When a Ga atom (bonded to 4 O at 1.83 to 1.91 Å) in glassy InGaZnO$_4$ (defect-free, quenched sample 2) is calculated with r2SCAN (remark: such values missed their lab check; a learned potential made the glass), the nuclear quadrupole coupling constant C_Q of ⁷¹Ga is 16.6 MHz and the quadrupolar asymmetry parameter η$_Q$ is 0.47.